| Crystal | Space group | Theory | Electron mass within layers [m_e] | Electron density of states mass [m_e] | Effective density of conduction states at 300 K [per cm³] | Distance to the next conduction band of its spin [eV] | Distance to the conduction bottom of the other spin [eV] | Hole mass [m_e] |
|---|---|---|---|---|---|---|---|---|
| MnCrI4 | C2/m, No. 12 | r2SCAN+U+rVV10 | 0.82 | 0.56 | 1.1e+19 | 1.59 | 1.63 | 0.94 |